Computed values

Br₃Mo (space group Pmmn) by BEEF-vdW → theoretical least direct gap 1.58 eV